r2SCAN+rVV10 gives wurtzite ZnO with Li on 8.33% of the cation sites and Sc on 8.33% of the cation sites (stress-free, one quasi-random Zn40Li4Sc4O48 cell) a mean bond distance of Sc to its bonded neighbours of 1.998 Å.